Simulation summary

Q: What does DFT-PBE give for CdNiPCl (I-4m2)?
A: The formation energy is -0.03 eV per atom.

Q: What does DFT-r2SCAN give for tetragonal ordered In₀.₂Ga₀.₈Sb (I-4)?
A: The formation energy is -0.24 eV per atom.

Task: estimate the PET-OMAD-S (machine-learned potential) result for hexagonal TiSiC₂ (P6₃mc).
Answer: formation energy -0.08 eV per atom

Task: estimate the DFT-PBE result for orthorhombic ordered Zr₀.₅Hf₀.₅Cu (Pmma).
Answer: cell length a 4.136 Å, b-axis length 3.224 Å, c-axis length 10.43 Å, crystallographic density D_x 9.473 g/cm3, mean NN distance 2.651 Å and min. Hf–1NN distance 2.754 Å

Task: estimate the DFT-PBEsol result for monoclinic ordered ZnSe₀.₅Te₀.₅ (Pm) (biaxial ε_∥ = -0.75%, (001) plane).
Answer: m_e* 0.09 m_e

Task: estimate the PET-OMat-S (machine-learned potential) result for rhombohedral Ga₃BSb₄ (R3m).
Answer: formation energy 0.11 eV per atom

Q: What does DFT-PBEsol give for orthorhombic Sc₄Al₃N₇ (Immm) (biaxial ε_∥ = -2.4%, (001) plane) (remark: doubtful: the gap is so narrow that the bands may be inverted)?
A: The hole eff. mass (directional harmonic avg.) is 0.417 m_e.

Q: What does DFT-PBEsol give for tetragonal Fe₉NiPd₂ (P4/mmm)?
A: The atomic volume is 12.1 Å3/atom.